Crystal & Symmetry & Case & Theory & Remark & Result \\
\hline
La$_{2}$Se$_{2}$HI & Pmm2, orthorhombic & under biaxial strain of +2% in the (100) plane & PBEsol & - & E(ε) − E(0) 4.592 meV per atom; average in-plane stress (tensile positive) 1.349 GPa \\
Zn2SnGeO6 & R3 & +2% uniaxial strain along [0001] & SevenNet-0 (machine-learned potential) & - & E(ε) − E(0) 2.149 meV per atom; axial stress under uniaxial loading (tensile positive) 3.087 GPa \\
AuPb2Sn2 & Ccc2 & -1% biaxial strain in the (001) plane & MACE-MPA-0 (machine-learned potential) & - & E(ε) − E(0) 0.902 meV per atom; average in-plane stress (tensile positive) -0.519 GPa \\
CoAl5 & P2/m & -1% biaxial strain in the (001) plane & PET-OMat-S (machine-learned potential) & - & E(ε) − E(0) 1.308 meV per atom; average in-plane stress (tensile positive) -1.466 GPa \\
CdZnTe$_{2}$ & P3m1, trigonal & ε$_{biax}$ = +1% in the (0001) plane, all other strains zero & bond-order (force field) & - & E(ε) − E(0) 2.112 meV per atom; average in-plane stress (tensile positive) 1.050 GPa \\
IrNiGe$_{2}$ & Pmn2$_{1}$, orthorhombic & ε$_{biax}$ = +3% in the (001) plane, all other strains zero & PET-OMAD-S (machine-learned potential) & - & E(ε) − E(0) 29.80 meV per atom; average in-plane stress (tensile positive) 10.28 GPa \\
RhCo$_{2}$ & P$\bar{6}$m2, hexagonal & uniaxially strained by -1% along [0001] & PBE & doubtful & E(ε) − E(0) 1.452 meV per atom \\
Ti$_{5}$Al$_{2}$C$_{3}$ & R$\bar{3}$m, rhombohedral & under biaxial strain of +3% in the (0001) plane & MACE-MPA-0 (machine-learned potential) & - & E(ε) − E(0) 25.12 meV per atom; average in-plane stress (tensile positive) 9.590 GPa \\
CdSn$_{5}$O$_{6}$ & Cm, monoclinic & uniaxially strained by +0.75% along [100] & PBE+D3(BJ) & - & E(ε) − E(0) 0.196 meV per atom; axial stress under uniaxial loading (tensile positive) 0.577 GPa \\
Ru$_{2}$IrCuAl$_{4}$ & Pmmm, orthorhombic & under biaxial strain of +2.25% in the (100) plane & SevenNet-l3i5 (machine-learned potential) & - & E(ε) − E(0) 10.68 meV per atom; average in-plane stress (tensile positive) 5.541 GPa \\
ZnSnF$_{6}$ (zinc hexafluorostannate) & Pm, monoclinic & under biaxial strain of -3% in the (100) plane & r2SCAN+rVV10 & - & E(ε) − E(0) 9.903 meV per atom; average in-plane stress (tensile positive) -3.947 GPa \\
TiSiO$_{4}$ (titanium orthosilicate) & Cmmm, orthorhombic & uniaxially strained by -2.25% along [100] & rigid-ion Morse (force field) & - & E(ε) − E(0) 5.234 meV per atom; axial stress under uniaxial loading (tensile positive) -8.122 GPa \\
β-tetraphosphorus pentasulfide & - & uniaxially strained by -0.75% along [001] & PET-OMAD-S+D3(BJ) (machine-learned potential) & - & E(ε) − E(0) 0.075 meV per atom; axial stress under uniaxial loading (tensile positive) -0.144 GPa \\
wurtzite gallium arsenide & P6$_{3}$mc, hexagonal & uniaxially strained by +2.4% along [11$\bar{2}$0] & PBEsol & - & E(ε) − E(0) 4.412 meV per atom; axial stress under uniaxial loading (tensile positive) 2.571 GPa \\
VWN$_{2}$ & Pmm2, orthorhombic & uniaxially strained by -0.8% along [001] & PET-OMat-S (machine-learned potential) & - & E(ε) − E(0) 1.076 meV per atom; axial stress under uniaxial loading (tensile positive) -4.479 GPa \\
Co3Ni2Si10 & I4/mmm & -2.4% biaxial strain in the (110) plane & GFN1-xTB (tight binding) & - & E(ε) − E(0) 3.583 meV per atom; average in-plane stress (tensile positive) -2.011 GPa \\
Co$_{3}$Fe & C2/m, monoclinic & under biaxial strain of -1.2% in the (001) plane & SevenNet-0 (machine-learned potential) & - & E(ε) − E(0) 1.716 meV per atom; average in-plane stress (tensile positive) -2.095 GPa \\
Mg$_{5}$ZnO$_{6}$ & C2/m, monoclinic & under biaxial strain of -1% in the (001) plane & SevenNet-0 (machine-learned potential) & - & E(ε) − E(0) 1.867 meV per atom; average in-plane stress (tensile positive) -3.121 GPa \\
AgInSTe & I212121 & -2.25% uniaxial strain along [010], other dimensions held & PBE+D3 & - & E(ε) − E(0) 3.193 meV per atom; axial stress under uniaxial loading (tensile positive) -1.627 GPa \\
cooperite (platinum(II) sulfide) & - & under biaxial strain of +0.5% in the (100) plane & GFN1-xTB (tight binding) & - & E(ε) − E(0) 0.463 meV per atom; average in-plane stress (tensile positive) 0.749 GPa \\
CsRbSc$_{2}$Se$_{4}$ & C2/m, monoclinic & uniaxially strained by -1.5% along [001] & SevenNet-0 (machine-learned potential) & - & E(ε) − E(0) 0.993 meV per atom; axial stress under uniaxial loading (tensile positive) -0.722 GPa \\
WMo$_{2}$C$_{3}$ & P$\bar{6}$m2, hexagonal & uniaxially strained by -2% along [1$\bar{1}$00] & PET-MAD-S 1.6 (machine-learned potential) & - & E(ε) − E(0) 5.975 meV per atom; axial stress under uniaxial loading (tensile positive) -9.078 GPa \\
W$_{4}$Mo$_{3}$ & Fmm2, orthorhombic & under biaxial strain of -1% in the (001) plane & PET-OMAD-S (machine-learned potential) & - & E(ε) − E(0) 4.252 meV per atom; average in-plane stress (tensile positive) -4.461 GPa \\
LaAgZnAs$_{2}$ & P3m1, trigonal & shear strain of +1.8% between the [1$\bar{1}$00] and [0001] directions & PBE & - & E(ε) − E(0) 0.066 meV per atom; shearing stress 0.068 GPa \\
Ga$_{3}$AsSb$_{2}$ & I$\bar{4}$m2, tetragonal & uniaxially strained by +2.4% along [001] & PBEsol & - & E(ε) − E(0) 2.927 meV per atom; axial stress under uniaxial loading (tensile positive) 1.570 GPa \\
LiMgAs & F-43m & +0.75% uniaxial strain along [001] & SevenNet-l3i5 (machine-learned potential) & - & E(ε) − E(0) 0.235 meV per atom; axial stress under uniaxial loading (tensile positive) 0.504 GPa \\
chalcopyrite AgAlSe2 & I-42d & +1.5% biaxial strain in the (110) plane & PBE+D3(BJ) & - & E(ε) − E(0) 2.849 meV per atom; average in-plane stress (tensile positive) 1.247 GPa \\
InNaO & P4/mmm, tetragonal & under biaxial strain of +0.5% in the (001) plane & PET-OMat-S (machine-learned potential) & - & E(ε) − E(0) 0.250 meV per atom; average in-plane stress (tensile positive) 0.437 GPa \\
stannite-type CZTSe & - & under biaxial strain of +1.5% in the (100) plane & PET-OMat-S+D3(BJ) (machine-learned potential) & - & E(ε) − E(0) 1.883 meV per atom; average in-plane stress (tensile positive) 0.881 GPa \\
FeNi$_{7}$ & Cmmm, orthorhombic & uniaxially strained by +2.4% along [001] & EAM (force field) & - & E(ε) − E(0) 3.657 meV per atom; axial stress under uniaxial loading (tensile positive) 4.223 GPa \\
ThNi2P2 & P4/nmm & +1.5% biaxial strain in the (100) plane & SevenNet-l3i5 (machine-learned potential) & - & E(ε) − E(0) 4.745 meV per atom; average in-plane stress (tensile positive) 3.266 GPa \\
Mg2SSe & P-4m2 & +1.2% biaxial strain in the (001) plane & r²SCAN & - & E(ε) − E(0) 1.044 meV per atom; average in-plane stress (tensile positive) 0.576 GPa \\